First-principles data

amorphous InGaZnO4 (cooled at 3 K/ps), In atom (bonded to 6 O at 2.09 to 2.33 Å), defect-free, quenched sample 6 by HSE06 on r2SCAN geometries (remark: such values missed their lab check, which had only other elements; a learned potential made the glass) → ¹¹⁵In nuclear quadrupole coupling constant (C_Q) 230 MHz
(0001) face of AlN with three quarters of its outermost aluminum atoms bound to OH and the remainder to H$_{2}$O, Hf atom (bonded to 4 N, and to O of the surface) of intact adsorbed Hf(NMe2)4, adsorbed at a surface density of 1.00 × 10¹⁴ per cm² by r2SCAN ΔSCF on r2SCAN+rVV10 geometries (remark: not checked against measurements; the slab has an unscreened polarization field; the surface is metastable, as it has a lower form; at best metastable, as a reacted form is lower; less sure for a transition metal in a compound) → Hf 4f7/2 chemical shift ΔE$_{B}$ relative to Hf with 4 N nearest neighbours in Hf(NMe2)4 vapour 0.06 eV, Hf 4f7/2 initial-state shift vs. Hf bonded to 4 N in gas-phase Hf(NMe2)4 0.96 eV, final-state (screening) contribution to the Hf 4f7/2 core-level shift relative to Hf bonded to 4 N in gaseous Hf(NMe2)4 -0.90 eV
bare (-111) surface of monoclinic HfO$_{2}$, band of the antisymmetric Mo-F stretch of F bonded to Hf and Mo (one mode per cell) at the reacting site after the step MoF6 → MoF5* + F*, supercell cross-section 1.3 nm² by r2SCAN+rVV10 (remark: other bonds also changed, which the equation doesn't show; the product may have lower forms; less sure, as it couples to atoms that were held) → proportion of the band due to the named motion 57 %
amorphous Ga-Zn oxide (Ga:Zn = 1:1), O atom (bonded to 2 Ga and 1 Zn; 3.10 Å from the defect) at an O vacancy holding one H (charge +1; as H on metal; the missing O was bonded to 1 Ga and 2 Zn; nearest metals Ga at 1.7 Å, Zn at 2.0 Å, Zn at 2.2 Å, Zn at 2.9 Å and Zn at 3.8 Å) by HSE06 on r2SCAN geometries (remark: such values missed their lab check; a learned potential made the glass) → ¹⁷O quadrupolar coupling constant C_Q 5.02 MHz
reaction SiF$_{3}$(CH$_{2}$Cl) + H$_{2}$O → CH$_{3}$Cl + SiF$_{3}$(OH) in aqueous solution, undissociated solutes at 1 mol L⁻¹ in pure water, no explicit solvent molecules by PBE0-D3(BJ)/SMD//B3LYP-D4 (remark: checked against only a few measurements) → free-energy change ΔG from reactants to products at 25 °C -106.2 kJ mol⁻¹
α-cristobalite SiO$_{2}$(101) with a single-silanol surface concentration of 4.9 × 10¹⁴ cm⁻², reaction O-Ta(NMe2)2(OH)2* + H2O → O-Ta(NMe2)(OH)3* + HNMe2 (co-reactant's ligand exchange; following O-H* + Ta(NMe2)5 → O-Ta(NMe2)4* + HNMe2 and then O-Ta(NMe2)4* + H2O → O-Ta(NMe2)3(OH)* + HNMe2 and then O-Ta(NMe2)3(OH)* + H2O → O-Ta(NMe2)2(OH)2* + HNMe2; the grafted Ta is bonded to one O and one OH of the surface), slab area 1.63 nm² per cell by r2SCAN+rVV10 (remark: this method missed its lab check on barriers) → E$_{a}$ (from the adsorbed state) 0.35 eV, TS energy relative to isolated reactants -0.46 eV, back-reaction barrier from the surface-bound products 1.02 eV, maximum rise in energy from any state to a later one on the full reaction and desorption profile 1.36 eV
uncovered (110) face of molybdenum, band of the twist of CH2 bonded to C and three Mo (mixed with the rock of CH3 bonded to C; antisymmetric deformation of CH3 bonded to C; one mode per cell) at the reacting site before the step Et* + H* → C2H6 (earlier: C2H6 dissociates at a bond to H), supercell cross-section 1.1 nm² by r2SCAN+rVV10 (remark: not checked against measurements) → per-cell infrared absorption intensity for light polarized normal to the surface 0.3 km/mol
wurtzite CdSe (P6$_{3}$mc), substitutional niobium on the cadmium site by r2SCAN+rVV10 with HSE06 band edges (remark: such peaks were too low in GaN) → peak photon energy emitted if electron capture by the +2 charge state is radiative 0.63 eV
OH⁻-induced splitting of Ge(SiH$_{3}$)(OH)$_{2}$-SiH$_{3}$ (SiGe model cluster) at its Ge–Si bond under aqueous conditions, 6 extra explicit H2O, [etchant] = 1 M, associative pathway by ωB97M-V/SMD//B3LYP-D4 (remark: this method missed its lab check; ωB97M-V's barriers for Ge and SiGe are far above those from measured etch rates) → activation free energy at 25 °C (largest rise from the reactants or any earlier minimum) 69.6 kJ mol⁻¹, common logarithm of the transition-state theory (TST) rate per bond per second in 1 molar etchant at 25 °C 0.6, decimal logarithm of the second-order Eyring rate coefficient per bond in dm³ mol⁻¹ s⁻¹ at 25 °C and infinite dilution 0.6
bare Co(0001), reaction WCl4* → WCl3* + Cl* (further dissociation; following WCl5 → WCl4* + Cl*; the grafted W is bonded to four Co of the surface), 0.84 nm² cell by rev-vdW-DF2//r2SCAN+rVV10 (remark: not checked against measurements) → Δ$_{r}$E -0.18 eV, energy of reaction to the product, lowest-energy site found -0.21 eV
Si on Hf's site near the interface of HfO2 on Si(001), 3.6 Å into the amorphous HfO2 from interface 1, the upper (001) face of Si against HfO2, at a site bonded to 8 O, Fermi level at the VBM of Si, against Si and hcp Hf by HSE (remark: one site in one model; includes a wider rearrangement of the stack; not converged with the cell's size; a hybrid's energy for a metal is a doubtful reference; not checked against measurements) → E^f (q = 0) 1.39 eV
clean Si(111)-2×2 with adatoms, gain peak (mostly the symmetric Si-H stretch of SiH2 bonded to Cl and Si) in the infrared difference spectrum (after less before, reacting groups only, field normal to the surface, 20 cm-1 line width) of the step SiH2Cl2(g) → SiH2Cl* + Cl* (at an adatom and the nearest rest atom (bare Si and bare Si)), 1.5 nm² cell by r2SCAN+rVV10 (remark: not checked against measurements; the product may have lower forms) → height-matched single-line IR intensity gained per simulation cell 6.5 km/mol
decomposition of surface-bound CH$_{3}$OH to surface-bound CH$_{3}$O and H on Ru(0001) with 2.0 coadsorbed CH$_{2}$CHCHCH$_{2}$ per nm², cell cross-section 1.02 nm^2 by harmonic transition-state theory on optB88-vdW//rev-vdW-DF2 (remark: the same calculation in rev-vdW-DF2 missed its lab check on clean surfaces' barriers) → decadic logarithm of the forward rate coefficient in s⁻¹ at 200 °C 8.6, decadic logarithm of the forward rate coefficient in s⁻¹ at 300 °C 9.3, decadic logarithm of the forward rate coefficient in s⁻¹ at 400 °C 9.9, log10 of the reverse rate constant in s⁻¹ at 300 °C, per site at unit coverages 3.1
Ga-doped monoclinic Hf$_{0.5}$Zr$_{0.5}$O$_{2}$ (P21/c) with Ga on 12.5% of cation sites and charge-compensating vacancies on 3.12% of O sites, coherent with the (001) plane of the polar phase at -2% biaxial strain, in its own most stable orientation, one SQS supercell (Hf$_{14}$Zr$_{14}$Ga$_{4}$O$_{62}$) by HSE06 on r2SCAN+rVV10 geometries (remark: not checked against measurements) → total energy relative to the ferroelectric orthorhombic (Pca2_1) film -57.3 meV per formula unit
H_i in a-In-Ga-Zn-O (In:Ga:Zn = 1:3:6), N = 154 atoms, sample 1 by HSE06 + transition-state theory with r2SCAN prefactors (remark: a learned potential made the glass; the activation energy is too high, to judge by measurements) → lg(D / cm² s⁻¹) at 100 °C, Fermi level at E$_{C}$, with trapping at charge -1 -16.6, lg(D / cm² s⁻¹) at 200 °C, Fermi level at E$_{C}$, with trapping at charge -1 -13.4, lg(D / cm² s⁻¹) at 300 °C, Fermi level at E$_{C}$, with trapping at charge -1 -11.4, lg(D / cm² s⁻¹) at 400 °C, Fermi level at E$_{C}$, with trapping at charge -1 -9.9
short-circuited Ru(0001)/Pca2_1-Hf$_{0.5}$Zr$_{0.5}$O$_{2}$(111)/Ru(0001) heterostructure, 6-cation-plane ordered-alloy film, hcp Ru electrodes strained to the film's in-plane lattice, abrupt monodomain model, P referenced to cubic fluorite, top electrode's interfacial plane replaced by Mo, polarization directed toward the top interface by LDA on r2SCAN+rVV10 geometries (remark: not checked against measurements) → change of the top interface's conduction-band barrier relative to the unmodified interface -0.64 eV
free-standing Hf$_{0.5}$Zr$_{0.5}$O$_{2}$ slab (parent phase: antipolar orthorhombic Pbca, orientation: (211), cation layers: 5), indexed with a = 10.0 Å, b = 5.2 Å, c = 5.1 Å, alternating Hf/Zr layers, coverage of 3 HF per 90 Å² surface cell on each side by one-shot HSE06 on r2SCAN+rVV10 orbitals and geometries (remark: this method missed its lab check; sensitive to the arrangement of H; the k-mesh can miss a band edge) → IP (bulk VBM, higher-vacuum-level side) 8.68 eV, ionization energy from the bulk VBM at the surface with the lower vacuum level 7.99 eV
β-ZrF$_{4}$ (-111) surface, reaction ZrH* + F* + SiH4(g) → ZrH2* + SiH3F(g) at a top Zr atom (originally bonded to 6 F), 1.80 nm^2 surface supercell by rev-vdW-DF2//r2SCAN+rVV10 (remark: not checked against measurements) → reaction energy of the ligand's uptake 0.87 eV
the aqueous cleavage of the Si-C bond of Si(OSiH3)2(OH)-CH3 (a cluster model of a low-k organosilicate) by HF with H3O⁺, 3 further explicit waters, etchant at 1 mol/L, its parts already together, an alternative to the lowest path found, associative path by r2SCAN-D4/SMD//B3LYP-D4 (remark: this method missed its lab check) → activation free energy at 25 °C (largest rise from the reactants or any earlier minimum) 156.3 kJ mol⁻¹
hydroxylated α-Al$_{2}$O$_{3}$(0001), with 15.3 bridging OH per nm², reaction O-H* + In(acac)3 → O-In(acac)2* + Hacac (first ligand exchange), slab area 1.37 nm² per cell by rev-vdW-DF2//r2SCAN+rVV10 (remark: r2SCAN+rVV10 missed its lab check on barriers; a higher saddle may lie on the way) → maximum rise in energy from any state to a later one on the full reaction and desorption profile 1.31 eV
uncovered (111) face of copper, N atom (bonded to 3 C and Al) of intact adsorbed AlH3(NMe3), adsorbed at a surface density of 1.14 × 10¹⁴ per cm² by RPBE ΔSCF on r2SCAN+rVV10 geometries (remark: not checked against measurements; at best metastable, as a reacted form is lower; the hole is probably overscreened in this small cell) → core-level N 1s binding-energy shift (relative to N bonded to 3 C and Al in gaseous AlH3(NMe3), after adding the adsorbate-free surface's work function) -0.42 eV
regular Si–O bond in the interfacial region of HfSiO$_{4}$ on Si(001), 0.1 Å into the Si from interface 1, the upper (001) face of Si against HfSiO4, total charge 0, reaction: Si-O + HF → Si-F + H-O by RPBE (remark: one path at one site in one model; the end is hardly a minimum; not checked against measurements) → final-state energy relative to the isolated neutral site and gas-phase HF 1.87 eV
Pd at the coincidence interface of Mo(110) with Ru(0001), one solute atom per 1.05 nm², matched at 15:16 surface cells, rotated by 24.7°, Ru strained by 3% and 0.9% by GGA-PBEsol (remark: the same calculation in r2SCAN missed its lab check; an idealized interface, with no sites tried inside the Ru) → solute-induced change in the work of separation per solute atom in the Rice-Wang model, solute on the Ru side after fracture (negative = embrittling) 0.20 eV
NiSi (Pnma), bound I–vacancy pair, with the vacancy on the Ni site,, I coordinated by 5 Ni and 4 Si, one Si displaced from its site onto the Ni sublattice, vacancy formation energy included, I from HI with H$_{2}$ as by-product, removed Ni referenced to elemental Ni by r2SCAN+rVV10 on rescaled r2SCAN geometries (remark: not checked against measurements) → dissolution energy neglecting zero-point vibrations 6.63 eV, ΔE$_{sol}$ (with r2SCAN ZPE correction) 6.65 eV
vacancy on the C site near the SiO$_{2}$-on-4H-SiC(11-20) interface, in 4H-SiC, d = 5.3 Å from interface 1, site CN = 4 (Si) by HISS (remark: one site in one model; shallow levels aren't counted) → stable charge state at the VBM of 4H-SiC 2 e, stable charge state for E$_{F}$ at the 4H-SiC conduction band minimum -2 e
GaP (F-43m), carbon on the phosphorus sublattice at the P-core Lomer dislocation, Burgers vector 1/2⟨110⟩, line along ⟨110⟩, glide plane (001), core structure: 5/7 ring, one defect per 15.4 Å of line by r²SCAN (remark: the crystal between the cell's cores is strongly sheared) → C nearest-neighbour distance at the dislocation core (q = -1) 1.94 Å, Löwdin Q(C), core site, charge state -1 -0.82 e, distance r from the core center, most stable site, charge state -1 3.8 Å, ΔV/V (Voronoi) of its most favorable site in the clean core (q = -1) -10.9 %
amorphous Ga-Zn oxide (Ga:Zn = 5:1), O atom (bonded to 2 Ga and 1 Zn; 3.94 Å from the defect) at interstitial H (charge +1; as a hydroxyl; nearest metals Ga at 2.5 Å, Ga at 2.5 Å, Ga at 2.8 Å, Zn at 3.1 Å and Zn at 3.3 Å) by LAK on r2SCAN geometries (remark: such values missed their lab check; a learned potential made the glass) → ¹⁷O quadrupolar coupling constant C_Q 6.23 MHz
GaN (0001) bearing three Cl atoms for each four Ga atoms of the top layer, one impact of a neutral 25 eV Ar atom, incident normal to the surface, aimed at a point 0.1 Å from the highest Ga atom, on a line 1.78 Å from Cl 1.8 Å above the top and 1.85 Å from Cl 1.8 Å above the top, slab at 0 K, depths below the host's highest atom, with negative values above it by r2SCAN molecular dynamics (remark: the total energy wasn't well conserved; one trajectory, not a mean) → kinetic energy of the target slab 41.8 fs into the simulation 8.55 eV, kinetic energy of the target slab 46.4 fs into the simulation 11.53 eV, kinetic energy of the target slab 138.4 fs into the simulation 9.04 eV, kinetic energy of the target slab 220.3 fs into the simulation 7.64 eV, kinetic energy of the target slab 270.8 fs into the simulation 6.70 eV, kinetic energy of the target slab 338.2 fs into the simulation 6.00 eV
SnO$_{2}$ in the amorphous state, one N2 molecule, guest in the most stable position of one cell, its centre 1.36 Å from the nearest atom of the empty glass, nearest guest–host pair N–O at 2.38 Å by rev-vdW-DF2 on r2SCAN+rVV10 geometries (remark: not checked against measurements; a learned potential made the glass; bonds of the glass change; for the intact gas, which may also react with the glass) → solution energy (relative to the free gas, negative if bound) 1.99 eV
Si–Si bond cleavage by water in the Si cluster model Si(SiH$_{3}$)F$_{2}$-SiH$_{3}$ in the aqueous phase, direct path (no adduct), 1 extra explicit water, pure water by PBE0-D3(BJ)/SMD//B3LYP-D4 (remark: this method missed its lab check; the change with temperature is unreliable) → log10 of the per-bond transition state theory rate in s⁻¹ at 80 °C in pure H2O -4.3, log10 of the per-bond transition state theory rate in s⁻¹ at 160 °C in pure H2O -2.4
F on O's site in amorphous In-Ga-Zn oxide (In:Ga:Zn = 2:3:1), at an O site originally bonded to Ga at 1.86 Å, Ga at 2.06 Å, In at 2.20 Å, In at 2.23 Å by HISS (remark: a learned potential made the glass; not checked against measurements; one site in one model) → Fermi level, counted upwards from the conduction band minimum, at which the ion takes two electrons and parts into a neutral O vacancy and a distant ion (charge +1) 0.01 eV
decomposition of adsorbed CCHCHCO to adsorbed CHCHC and adsorbed CO on the Pt(111) surface by r2SCAN+rVV10//rev-vdW-DF2 (remark: the same calculation in rev-vdW-DF2 missed its lab check) → activation energy (E$_{a}$) relative to the adsorbed reactant state 0.72 eV